DFT results

Task: estimate the r2SCAN result for the (0001) surface of Pd4Sn (space group R-3m).
Answer: E_surf 1.21 J m-2

Q: What does r²SCAN+rVV10 give for the (110) surface of monoclinic Mg3Si4O10F2 (space group No. 9) (remark: perhaps lowered by a distortion)?
A: The E_surf is 2.06 J m-2.